Crystal; Space group; Functional; Exchange splitting of the conduction band minimum from G0W0 on top of HSE06 including spin-orbit coupling [eV]; HSE06+G0W0 band gap with spin-orbit coupling [eV]; E(lowest empty d) − E_CBM (G₀W₀/HSE06 + SOC) [eV]
SnVO₄; Cmmm, No. 65; spin-polarised G₀W₀@HSE06 (with r2SCAN+U's spin-orbit coupling added); 0.62; 2.80; 0.00